Simulation summary

crystal; system; functional; remark; s-orbital spin population in the atom's PAW sphere [electrons]
InGaZnO4 (amorphous, quench rate = 3 K/ps); "H atom (neighbours Zn at 1.81 Å (which has 4 O), Zn at 1.88 Å (4 O); nearest O at 2.45 and 2.47 Å) with the most spin in its sphere at interstitial H (charge 0; as H on metal; nearest metals Zn at 1.8 Å, Zn at 1.9 Å, In at 2.5 Å, Ga at 2.8 Å and Zn at 3.4 Å)"; LAK on r2SCAN geometries; "a learned potential made the glass; the structure isn't a minimum in HSE06; this form is never the stable one in HSE06"; 0.212